Simulation summary

- BaCdGe [P63/mmc], geometry optimized at the r²SCAN level: r2SCAN (remark: its Fermi surface is small, so slight doping could change this greatly) average Fermi velocity 4.13 ×10⁵ m/s
- amorphous Al2O3 (7.2 F nm⁻²), top Al atom (originally bonded to 2 O and 2 F) carrying 1 CH3 (the surface has 1 F fewer), surface unit cell of 1.11 nm²: r2SCAN+rVV10 (remark: one patch of a glass that a learned potential made; the surface is metastable, as it has a lower form) Bader charge on Al 2.52 e, total ligand charge from Bader analysis -0.74 e, Δz of the Al atom (positive outward) 0.07 Å, minimum Al-surface bond length 1.78 Å, remaining back-bond count of the Al atom to the surface 3
- InGaZnO4 (IGZO) [P2/m], defect pair of an In vacancy defect and an O vacancy defect, ordered-cation model, In site coordinated by 6 O at 2.19 Å on average and O site by 3 In and 1 Zn at 2.12 Å on average, total magnetization 2 μB (q = +1) and 1 μB (q = 0): HSE06 (remark: one charge is never the lowest (negative U)) ΔQ (+1/0) 3.53 amu^½ Å, max. atomic displacement, +1/0 0.20 Å
- Si0.5Ge0.5(100)-(2×1):Cl surface with one Cl bonded to each dimer atom, recoil ejection of GeCl from the surface, kick along the outward normal to the group GeCl as a whole, which has 1 Ge-Ge and 2 Ge-Si bonds to the surface and whose Ge lies 2.07 Å below the highest atom, 1.22 nm² cell at 0 K, one trajectory after a recoil of 7.664 eV: r2SCAN molecular dynamics highest force resisting detachment of GeCl from the surface 3.97 eV/Å, increase in GeCl height at maximum force F_max 1.13 Å, angle between the GeCl velocity and the surface normal at the moment of escape 16 degrees, E∥ of GeCl as it clears the surface 0.07 eV, internal kinetic energy of GeCl at the moment of escape 0.25 eV, E_kin of the slab at the instant the ejected GeCl clears the surface 0.75 eV
- a-Ga-Zn-O (cation ratio Ga:Zn = 2:1), O atom (bonded to 2 Ga and 1 Zn; 2.74 Å from the defect) at an O vacancy holding one H (charge +1; as H on metal; the missing O was bonded to 2 Ga and 1 Zn; nearest metals Ga at 1.8 Å, Zn at 2.0 Å, Ga at 2.5 Å, Zn at 3.1 Å and Ga at 3.3 Å): r2SCAN (remark: such values missed their lab check; a learned potential made the glass) C_Q (e²qQ/h) of ¹⁷O 4.84 MHz, EFG tensor asymmetry 0.39
- amorphous SiO2 with 4.1×10¹⁴ OH/cm², (2,4-dimethylpentadienyl)(ethylcyclopentadienyl)ruthenium adsorbed on a full inhibitor layer of acetic acid (bound by AcOH + OH* → C2H3O2* + H2O; 3.4 per nm²), less one molecule per cell,, 1.45 nm² surface unit cell: transition-state theory on HSE06-D3(BJ)//r2SCAN+rVV10 (remark: not checked against measurements; one patch of a glass that a learned potential made; the slab has a lower form; with estimated vibrations) Arrhenius desorption activation energy of the intact molecule at 250 °C 0.75 eV, log10[k_des,mol (s⁻¹)] at 150 °C 10.0, log10[k_des,mol (s⁻¹)] at 250 °C 11.7, log10[k_des,mol (s⁻¹)] at 350 °C 12.8
- asymmetric 52.2° grain boundary (3 -4 0)/(2 -11 10) (Σ75) in CsCl-type NiAl: r2SCAN + Landauer transport (remark: this method missed its lab check on pure metals' clean boundaries; may depend on the cell's size; a form of nearly equal energy has another resistance; may not be converged) RA product 0.720 fΩ m², 1 − T̄ for electrons incident from the (3 -4 0) grain (T̄ = mean transmission probability) 42.3 %, 1 − T̄ for electrons incident from the (2 -11 10) grain (T̄ = mean transmission probability) 42.8 %, Landauer G/A 0.5917 ×10¹⁵ S/m²
- a-In-Zn-O (cation ratio In:Zn = 1:1), In atom (with a share of the trapped electrons; neighbours O at 2.13, 2.18, 2.18 and 2.45 Å; nearest metal In at 2.80 Å; 5.24 Å from the defect) at interstitial H (charge -1; as a hydroxyl; nearest metals In at 2.6 Å, In at 2.6 Å, Zn at 2.7 Å, In at 2.7 Å and Zn at 2.7 Å): LAK ΔSCF on r2SCAN geometries (remark: not checked against measurements; a learned potential made the glass; the structure isn't a minimum in HSE06; it may ionize in a larger cell; metals trap two of the electrons, and in HSE06 such forms are almost never as stable as charge +1; includes a lasting rearrangement of the glass; without the cell's charged background, about 0.2 eV higher per unit of positive charge) In 3d BE shift vs. mean In BE of the defect-free film -0.56 eV
- lanthanum-doped wurtzite GaN (8.33% of cation sites), (0001) film, εxx = εyy = 0%, single SQS cell (Ga44La4N48): LDA (remark: not checked against measurements) square of the thickness-mode electromechanical coupling factor kt 2.5 %
- 4H-SiC (P63mc) with Bi on 2.08% of the Si sites (1.0×10²¹ cm⁻³), periodic array of neutral dopants, site beside 4 C (quasi-cubic), at the undoped r2SCAN lattice, site symmetry 3m, no spin-orbit coupling: LAK on r2SCAN geometries (remark: not checked against measurements) computed Eg (undoped host) 3.008 eV
- a-In–Ga–Zn–O with cation ratio In:Ga:Zn = 3:1:1, O atom (bonded to 1 In, 1 Ga and 1 Zn; 2.86 Å from the defect) at an O vacancy holding one H (charge -1; as H on metal; the missing O was bonded to 3 In; nearest metals In at 1.8 Å, In at 2.0 Å, In at 2.5 Å, Zn at 2.6 Å and In at 3.6 Å): r2SCAN (remark: such values missed their lab check; a learned potential made the glass; metals trap two of the electrons, and in HSE06 such forms are almost never as stable as charge +1) C_Q (e²qQ/h) of ¹⁷O 4.89 MHz, EFG tensor asymmetry 0.30
- gas-phase reaction Ti(NEtMe)4 → Ti(NEtMe)3 + NEtMe: PBE0-D3(BJ) (remark: not checked against measurements) bond dissociation enthalpy at 298 K 315.5 kJ mol⁻¹, reaction entropy change at 298 K, 1 bar 207 J/(mol K)
- gas-phase reaction MoCl2(NH2)3 → MoCl(NH2)3 + Cl: ωB97M-V//PBE0-D3(BJ) in PySCF (remark: a ground state's spin is unsure) bond dissociation enthalpy at 298 K 318.1 kJ mol⁻¹
- molybdenite (molybdenum disulfide) [P63/mmc], Al replacing Mo: DD-RSH-CAM (remark: this method missed its lab check) charge-state transition level (1−/0) referenced to the VBM 0.35 eV, charge-state transition level (1−/0) under the CBM 1.12 eV
- H-atom loss on electron ionization of gaseous SnH2(CO) (products: SnH(CO)⁺ + H + 2 e⁻): CCSD(T)//ωB97X-D3(BJ) (remark: not checked against measurements) thermodynamic threshold energy at 0 K 9.61 eV
- S-atom loss on electron ionization of gaseous WSF (products: WF⁺ + S + 2 e⁻): CCSD(T)//ωB97X-D3(BJ) (remark: not checked against measurements) thermodynamic threshold energy at 0 K 13.69 eV
- V_As near the interface of Al2O3 with cation-terminated In0.5Ga0.5As(001), 7.9 Å deep in In0.5Ga0.5As from its bottom cation-terminated (001) interface with Al2O3 (interface 2), site with 2 Ga and 2 In nearest neighbors: HISS (remark: one site in one model; includes a wider rearrangement of the stack; the same calculation in HSE06 missed its lab check) effective correlation energy U for defect charge q = -1 0.47 eV
- SrAu2Ge2 [I4/mmm], r2SCAN structure: r2SCAN + spin-orbit coupling average Fermi velocity 9.55 ×10⁵ m/s
- cassiterite (tin dioxide), N replacing O: r2SCAN unpaired electron count at charge 0 1, unpaired electron count at charge -1 0.0, on-site magnetic moment of N in the 0 charge state, integrated over the PAW sphere 0.61 Bohr magnetons
- the reaction HCHO* → CH2* + O* on Al/Sc-terminated Al3Sc(111): r2SCAN+rVV10//rev-vdW-DF2 (remark: not checked against measurements) reaction energy with each species adsorbed separately -2.07 eV
- the reaction Ir(cyclo[CCHCHCHCH])(CO)2* → Ir(CO)2* + cyclo[CCHCHCHCH]* on Ir(111): optB88-vdW//rev-vdW-DF2 (remark: this method puts whole depositions too far uphill) reaction energy with each species adsorbed separately 0.72 eV
- Al2Ti [Cmmm], Cl replacing Al, the 2b Al site, with the a axis shorter than b: RPBE (remark: not checked against measurements) formation energy above that of the most favorable Cl site, at the Al-rich extreme where the formation energy of a native defect falls to zero 1.62 eV, formation energy above that of the most favorable Cl site, at the Ti-rich extreme where the formation energy of a native defect falls to zero 0.04 eV, defect formation energy relative to the lowest-energy Cl site, with chemical potentials halfway between their extremes 0.57 eV
- interfacial S in the Cu(111)/N-TaN(0001) coincidence interface (N-terminated TaN, WC structure type), area per solute 0.66 nm², supercell with 4:3 surface cells, rotation angle 30°, in-plane strains in TaN of -0.6% and -0.6%: PBEsol (remark: not checked against measurements; an idealized interface, with no sites tried inside the TaN) lowest segregation energy, referenced to a substitutional site in bulk Cu (negative values favour segregation) -0.15 eV
- tetragonal HfO2:Gd,Ta (P42/nmc, 3.12% Gd and 3.12% Ta relative to all cations), fully relaxed, single Hf30GdTaO64 SQS: LDA (remark: not checked against measurements) shortest axis of the pseudocubic unit cell 5.010 Å, intermediate pseudo-cubic cell parameter 5.016 Å, largest pseudocubic lattice parameter 5.110 Å